Calculated properties

Formula	Symmetry	Theory	Result
In5Ga3	Fmmm	r2SCAN	mean distance from Ga to its 12 nearest neighbours 3.212 Å
MgCdGa7	Imm2	PBEsol	mean distance from Ga to its 12 nearest neighbours 2.953 Å
GaSi3Sn4Bi4	Cm	PBEsol	mean distance from Ga to its 12 nearest neighbours 3.223 Å; mean distance from Si to its 12 nearest neighbours 3.174 Å
monoclinic InGa2Bi3	P2/m	r2SCAN	mean distance from Ga to its 12 nearest neighbours 3.390 Å
orthorhombic Mg2Pd10Al3Ga	Amm2	r2SCAN	mean distance from Ga to its 12 nearest neighbours 2.685 Å
Mn2AlGa5	C222	r2SCAN	mean distance from Ga to its 12 nearest neighbours 2.784 Å
Pd8CdGa3	P1	r2SCAN	mean distance from Ga to its 12 nearest neighbours 2.822 Å